formula; symmetry; functional; remark; bulk modulus [GPa]
tetragonal Cr5MoGe2; No. 115; SevenNet-l3i5 (machine-learned potential); -; 226
hexagonal Pt2AuCu; No. 194; PET-MAD-S 1.6 (machine-learned potential); -; 196
triclinic ZnBi2F12; No. 2; rVV10; -; 25
monoclinic AgZnHgGaS2Se2; No. 8; SevenNet-0 (machine-learned potential); -; 46
hexagonal Ru5Ni3; No. 187; DFT-PBEsol; -; 293
cubic ZrRuCoGa; No. 216; PET-OMat-S (machine-learned potential); -; 179
Sc4HfNi5; P4/mmm; DFT-PBEsol; -; 124
tetragonal Rh3NiGa2; No. 123; PET-OMat-S (machine-learned potential); -; 190
trigonal Co2NiCu3; No. 156; SevenNet-0 (machine-learned potential); -; 161
cubic Nb6TeSe; No. 200; PET-OMAD-S (machine-learned potential); -; 168
Sc6Ru4Ir; Imm2; DFT-r2SCAN; -; 128
monoclinic PdAgS4; No. 13; MACE-MPA-0 (machine-learned potential); doubtful: it relaxed to a cell whose proportions differ from the given one's by over 8%; 36
monoclinic Ti6N5; No. 12; PET-MAD-S 1.6 (machine-learned potential); -; 221
orthorhombic SrPdP; No. 38; DFT-PBEsol; -; 83
tetragonal TaW4Mo4; No. 139; PET-OMat-S (machine-learned potential); -; 266
tetragonal TiNb2Si2; No. 127; PET-MAD-S 1.6 (machine-learned potential); -; 159